{"compound": "SrSnO3", "space_group": "C2/m, #12", "method": "r2SCAN", "remark": "without LO-TO splitting", "top zone-centre optical mode [1/cm]": 704}
{"compound": "GaGe2SbSe5", "space_group": "P3m1", "method": "SevenNet-l3i5 (machine-learned potential)", "remark": "doubtful: it includes the strain energy of another functional's geometry", "enthalpy of formation [eV per atom]": -0.26}